Simulation summary

[HSE06 hybrid DFT] ZnBe2S3 (space group Cmc21, No. 36): computed smallest direct gap = 4.93 eV
[r2SCAN+rVV10] (COS)2(CO2)9 (space group P-1, No. 2): mass per unit volume = 1.73 g cm⁻³, energy above the lowest-energy combination of other phases = 34 meV/atom, cohesion energy = 5.71 eV atom⁻¹
[r2SCAN meta-GGA] Tl2TeO4 (space group P42/mbc, No. 135): mass per unit volume = 7.36 g cm⁻³, energy above the lowest-energy combination of other phases = 57 meV/atom, cohesion energy = 3.49 eV atom⁻¹; vs expt.: Tl2TeO4 (phase not stated): density = 6.76 g/cm³ (291 K)
[the study of a defect (r2SCAN+rVV10, against HSE06's band edges)] CaAgSF (space group Pccm), Na on Ca's site: defect formation energy (DFE) with E_F at the center of the band gap, under defect-favoring growth conditions = -0.26 eV
[an estimate of Ce³⁺'s light (r2SCAN+U ΔSCF and a learned potential's force constants, scaled to measurement)] H-lanthanum orthoborate (space group P21/m, No. 11): est. Ce(III) 5d-to-4f transition energy in emission = 3.47 eV
[r2SCAN meta-GGA] Zn3AlAsSe3 (space group C2221, No. 20): mass per unit volume = 4.88 g cm⁻³, energy above the lowest-energy combination of other phases = 10 meV/atom, cohesion energy = 3.09 eV atom⁻¹
[r2SCAN+rVV10] Cs2CaO2 (space group Ibam, No. 72): computed band gap = 2.63 eV
[r2SCAN meta-GGA] Ba2Pt2In (space group C2/c, No. 15): formation enthalpy = -0.85 eV atom⁻¹